We ran TM on ZnRh₄Zr₂Sc in R3̄m and found that its density of states within about 0.2 eV of the Fermi energy is 0.627 states/eV per atom.
When ordered Ta₀.₅Nb₀.₅N in P3̄m1 (+1.5% biaxial strain parallel to (112̄0), zero out-of-plane strain) is calculated with GGA-PBEsol, the density of states within about 0.2 eV of the Fermi energy is 0.266 states/eV per atom, the E(ε) − E(0) is 11.38 meV per atom and the mean biaxial stress (tension positive) is 11.79 GPa.
We ran r²SCAN on HgCuF₅ in C2/m and found that its density of states within about 0.2 eV of the Fermi energy is 0.213 states/eV per atom, its DOS spin polarization near E_F is 42.58 % and its maximum site-projected spin moment is 1.068 μB.
We ran LDA on Mo₂TaS₃Se₃ in Cm (under biaxial strain of +1.5% in the (001) plane) and found that its density of states within about 0.2 eV of the Fermi energy is 0.350 states/eV per atom.
When Ga₅AlCu₂La₂ in Amm2 (-2.4% uniaxial strain parallel to [001]) is calculated with r²SCAN, the density of states within about 0.2 eV of the Fermi energy is 0.363 states/eV per atom, the E(ε) − E(0) is 3.159 meV per atom and the uniaxial stress (tension positive) is -1.985 GPa.
We ran HSE on AuNiNb₆ in Pm3̄ and found that its density of states within about 0.2 eV of the Fermi energy is 1.036 states/eV per atom, its Hill-averaged shear modulus G_H is 83.17 GPa, its Hill Young's modulus E_H is 218.5 GPa, its elastic constant C11 is 368.2 GPa, its elastic constant C12 is 108.5 GPa and its elastic constant C44 is 61.25 GPa.
We ran AM05 on Au₂YAl in Fm3̄m and found that its density of states within about 0.2 eV of the Fermi energy is 0.417 states/eV per atom and its average Fermi velocity is 8.008 10⁵ m/s.
When Al₂CuAg₂ in C2/m is calculated with GGA-PBEsol, the density of states within about 0.2 eV of the Fermi energy is 0.244 states/eV per atom.